Calculated properties

Formula	Case	Functional	Remark	Result
clean (110) facet of rutile-structured TiO2	ligand transfer O* + BBr3 → O-BBr2* + Br*, which hands Br to a top Ti atom (originally bonded to 5 O), periodic surface cell, 1.15 nm² in area	r²SCAN+rVV10	sensitive to the slab's thickness	Bader charge of the reacting Ti atom in the activated complex 2.33 e; Bader charge of the reacting O atom in the activated complex -1.11 e; Bader charge of the reacting B atom in the activated complex 1.70 e; Bader charge of the reacting Br atom in the activated complex -0.55 e
hydroxylated m-ZrO2(-111) slab carrying 4.5 bridging OH groups per square nanometre	reaction O-Ti(NMe2)3* + H2O → O-Ti(NMe2)2(OH)* + HNMe2 (co-reactant's ligand exchange; following O-H* + Ti(NMe2)4 → O-Ti(NMe2)3* + HNMe2; the grafted Ti is bonded to two O of the surface), simulation box cross-sectional area: 1.33 nm2	r²SCAN+rVV10	charges from the smooth valence density	atoms-in-molecules (Bader) charge on the reacting titanium in the activated complex 2.17 e; atoms-in-molecules (Bader) charge on the reacting nitrogen in the activated complex -1.26 e; atoms-in-molecules (Bader) charge on the reacting oxygen in the activated complex -1.28 e; atoms-in-molecules (Bader) charge on the reacting hydrogen in the activated complex 0.56 e
bare TiN(111), ending in Ti	etch step CHF3(g) → CHF2 (on 3 Ti) + F (on 3 Ti) (CHF3 breaking its C-F bond), 0.93 nm² cell	r²SCAN+rVV10	r2SCAN+rVV10's magnetism here may be an artefact	Bader charge of the reacting Ti atom in the activated complex 1.13 e; Bader charge of the reacting C atom in the activated complex 1.68 e; Bader charge of the reacting F atom in the activated complex -0.73 e